| formula | space group | case | theory | result |
|---|---|---|---|---|
| titanium disilicide (TiSi2) | #70 | freestanding NW (wire axis ∥ [010], D = 0.57 nm), with a the shortest axis and c the longest, 15 atoms per repeat, as Ti5Si10 | r2SCAN | share of the bulk's bonds lost in the ideal cut (bonds of up to 3.06 Å) 44 %; share of undercoordinated atoms in the ideal cut 100 % |
| TaAs | I41md | free-standing 0.44 nm diameter [100] nanowire, 3 atoms per repeat, as TaAs2 | r2SCAN | share of the bulk's bonds lost in the ideal cut (bonds of up to 3.13 Å) 56 %; share of undercoordinated atoms in the ideal cut 100 % |
| elemental ruthenium (Ru) | #194 | freestanding NW (wire axis ∥ [2-1-10], D = 0.62 nm), 6 atoms per repeat | r2SCAN | share of the bulk's bonds lost in the ideal cut (bonds of up to 3.17 Å) 39 %; share of undercoordinated atoms in the ideal cut 100 % |
| rhodium monosilicide (RhSi) | #198 | freestanding NW (wire axis ∥ [111], D = 1.04 nm), 54 atoms per repeat, as Rh27Si27 | r2SCAN | share of the bulk's bonds lost in the ideal cut (bonds of up to 2.98 Å) 25 %; share of undercoordinated atoms in the ideal cut 70 % |